| formula | system | method | remark | size of the quadrupole coupling C_Q of ¹¹⁵In (mean over 14 sites where that is In) [MHz] | size of the quadrupole coupling C_Q of ¹¹⁵In (lowest of 14 sites where that is In) [MHz] | size of the quadrupole coupling C_Q of ¹¹⁵In (highest of 14 sites where that is In) [MHz] | scatter (1σ) of the size of the quadrupole coupling C_Q of ¹¹⁵In (over 14 sites where that is In) [MHz] | size of the quadrupole coupling C_Q of ¹¹⁵In (mean over the 7 sites where it's bonded to 4 O) [MHz] | size of the quadrupole coupling C_Q of ¹¹⁵In (mean over the 6 sites where it's bonded to 5 O) [MHz] |
|---|---|---|---|---|---|---|---|---|---|
| reduced-density amorphous InGaZnO$_4$ (ρ = 5.53 g cm⁻³) | metal atom (of those within 4 Å) whose 1s level changes most at an O vacancy (charge +2) | HSE06 on r2SCAN geometries | such values missed their lab check, which had only other elements; a learned potential made the glass; some sites include a lasting rearrangement of the glass | 319 | 170 | 474 | 86 | 332 | 305 |